Simulation summary

formula, space group, case, theory, remark, bulk modulus [GPa], measured
Cs2TiF6, P-3m1, on the lattice of Tl2TiF6, PET-MAD-S 1.6 (machine-learned potential), -, 58, -
LiNi3Cu3Sn, Amm2, -, SevenNet-0 (machine-learned potential), -, 133, -
ordered ZnTe0.75Se0.25, "P-43m, no. 215", -, LDA, -, 58, -
CdZn3S2Se2, P3m1, -, SevenNet-l3i5 (machine-learned potential), -, 58, -
MnS2, "Pnma, no. 62", -, PET-OMat-S (machine-learned potential), doubtful: it relaxed to a cell whose proportions differ from the given one's by over 8%, 52, "MnS2 (hauerite, Pa-3): bulk modulus 76 GPa (powder, isothermal, static compression)"
CoRuSi2, "P4mm, no. 99", -, PET-OMat-S (machine-learned potential), -, 198, -
NiAgPt2, "R-3m, no. 166", -, EAM (force field), -, 189, -
YAl2InN4, "P2/m, no. 10", -, r²SCAN, -, 211, -
Fe4PtNi3, "C2/m, no. 12", -, SevenNet-0 (machine-learned potential), -, 145, -
tausonite (SrTiO3), -, -, PET-OMat-S (machine-learned potential), -, 169, "bulk modulus 174.1 GPa (perovskite, cubic, 298 K, adiabatic, from single-crystal elastic constants, ultrasonic pulse)"
Sc2AlN3, I4/mmm, -, SevenNet-l3i5 (machine-learned potential), -, 215, -
ordered Hf0.8Ti0.2N, "C2/m, no. 12", -, PET-OMAD-S (machine-learned potential), -, 238, -
NiRu2Zn, "P4/mmm, no. 123", -, MACE-MPA-0 (machine-learned potential), -, 185, -
RuCoGa2, "Fm-3m, no. 225", -, GGA-PBEsol, -, 214, -
CsBiO2, R-3m, -, MACE-MPA-0 (machine-learned potential), -, 60, -
ordered Sc0.6Al0.4N, "C2/m, no. 12", -, PET-OMAD-S (machine-learned potential), -, 213, -
CdBe3Te4, Cm, -, GGA-PBEsol, -, 53, -
Mg3P2, "P-3m1, no. 164", -, vdW-DF-C09, -, 63, -
ordered HgTe0.75Se0.25, "P-43m, no. 215", fixed Cd4Te3Se cell, LDA, -, 54, -
TiSnSi2O8, Immm, -, MACE-MPA-0 (machine-learned potential), -, 226, -
ScBi2GaO6, "R-3, no. 148", -, GGA-PBEsol, -, 115, -
ScPb2TaO6, "Amm2, no. 38", -, SevenNet-0+D3(BJ) (machine-learned potential), -, 112, -
ST12 Ge, -, -, optB88-vdW, -, 52, "bulk modulus 76 GPa (Ge-III, st12, pressure derivative fixed at 5, compression)"
ScAlBi2, R3m, -, PET-OMat-S (machine-learned potential), -, 35, -
beta-GaN, -, -, GGA-PBE, -, 171, "GaN (wurtzite, P63mc): bulk modulus 187 GPa (bulk material, high-pressure X-ray diffraction)"
rock-salt GaP, "Fm-3m, no. 225", -, GGA-PBE, -, 88, GaP (F-43m): bulk modulus 91.43 GPa
TiWN, "P31m, no. 157", -, PET-MAD-S 1.6 (machine-learned potential), -, 251, -
LiRhAl2, "Fm-3m, no. 225", fixed LiRhGa2 cell, GGA-PBEsol, -, 127, -
Pb5STe4, I4/mmm, -, PET-MAD-S 1.6 (machine-learned potential), -, 40, -
ordered Hf0.25Ti0.75Si2, "Amm2, no. 38", -, PET-OMAD-S (machine-learned potential), -, 132, -
ordered Sn0.5Ge0.5O2, "P-421m, no. 113", -, GGA-PBEsol, -, 205, -
MoWO6, P4/mmm, -, PET-OMat-S (machine-learned potential), -, 206, -